Simulation summary

the reaction MoCp(CO)2(NO)* → MoCp(CO)2* + NO* on Mo(110) by harmonic transition-state theory on rev-vdW-DF2 (remark: this method missed its lab check on barriers; an earlier saddle may be higher; it probably has a faster way to split) -> 200 °C forward rate constant, log10(k/s⁻¹) 7.3, 300 °C forward rate constant, log10(k/s⁻¹) 8.3, 400 °C forward rate constant, log10(k/s⁻¹) 9.0, 300 °C reverse rate constant per site at unit coverages, log10(k/s⁻¹) 4.1, common logarithm of the reaction probability per molecule striking the surface from the gas at 300 °C 0.0
scission of surface-bound SiHOH into surface-bound OH and SiH on Ru(0001) by harmonic transition-state theory on rev-vdW-DF2 (remark: this method missed its lab check on barriers; a bond is so stretched that an adsorbate may be little more than its pieces; the barrier may be far too high, as the path may not begin at the reactant's lowest pose) -> 200 °C forward rate constant, log10(k/s⁻¹) -2.4, 300 °C forward rate constant, log10(k/s⁻¹) 0.1, 400 °C forward rate constant, log10(k/s⁻¹) 1.8
the reaction BH2* → BH* + H* on Rh(111) by harmonic transition-state theory on optB88-vdW//rev-vdW-DF2 (remark: the same calculation in rev-vdW-DF2 missed its lab check on barriers) -> 200 °C forward rate constant, log10(k/s⁻¹) 13.0, 300 °C forward rate constant, log10(k/s⁻¹) 13.1, 400 °C forward rate constant, log10(k/s⁻¹) 13.1, 300 °C reverse rate constant per site at unit coverages, log10(k/s⁻¹) 11.4